formula; symmetry; functional; result
Tl₂ScNpS₄; P2/m, #10; HSE; calculated least direct gap 1.38 eV
Ni₂NbBO₆; Pnma, #62; r2SCAN+U; "electron mass (along c) 4.7 m_e; electron mass (along b) 12 m_e"
FeCoRhZn; F-43m, #216; r2SCAN with spin–orbit coupling; "orbital moments (spins along a, Fe) 0.046 μB; orbital moments (spins along a, Co) 0.056 μB; orbital moments (spins along a, Rh) 0.010 μB"
YCu₂PuO₂S₂; P4mm, #99; r²SCAN; site moments (Pu) 4.30 μB
YMgRhPt; F-43m, #216; r²SCAN; "nearest neighbours (Mg–Rh) 2.86 Å; nearest neighbours (Y–Pt) 2.86 Å; nearest neighbours (Y–Rh) 2.86 Å"
K₂Pu₂HfSe₆; C2/m, #12; r2SCAN+rVV10; volume 30.6 Å³ per atom
TaPt₉Al₂; P4/mmm, #123; r²SCAN; "interband ε2 (3 eV) 22; interband ε2 (5 eV) 7.5"
CdGa2Cl8; C2/m; r2SCAN+rVV10 shifted to the HSE06 gap; "onset of direct absorption at 1 per μm 5.31 eV; calculated onset above band gap 0.13 eV; onset of direct absorption at 10 per μm 5.92 eV; direct absorption at 589 nm 0.00 per μm; efficiency of an ideal solar cell 0.5 μm thick by direct absorption 0.0 %"
SrInIO₆; P-31c, #163; r2SCAN with spin–orbit coupling; "valence spin splitting 0.00 meV; valence spin splitting coefficient α 0.00 eV Å; conduction spin splitting 0.00 meV; conduction spin splitting coefficient α 0.00 eV Å"
TaFeSi₂; Immm, #71; r²SCAN; states at the Fermi level 0.36 per eV per atom
La₃PdCu₂In₃; P-62m, #189; r²SCAN; "wavelength (dip in reflectance) 650 nm; reflectance (dip in reflectance) 54 %"
LaEuCuO₄; I4mm, #107; r2SCAN+U; "mean Bader charge (La) 2.10 e; mean Bader charge (Eu) 2.05 e; mean Bader charge (Cu) 1.05 e; mean Bader charge (O) -1.30 e"
Cu₃TiS₄; P-43m, #215; r²SCAN; "permittivity at 633 nm (ε1) 10; permittivity at 633 nm (ε2) 10"
NaNpTiO₅; C2/c, #15; r²SCAN; "nearest neighbours (Ti–O) 1.80 Å; nearest neighbours (Np–O) 2.08 Å; nearest neighbours (Na–O) 2.33 Å"
LaCu2Sb2O4Te2; I4/mmm; r2SCAN+rVV10; volume 18.1 Å³ per atom
AgCrP2Se6; C2; r2SCAN with spin–orbit coupling; "magnetic anisotropy constant 0.034 MJ/m³; magnetic anisotropy energy 0.049 meV per magnetic atom; spin magnetisation 0.15 T"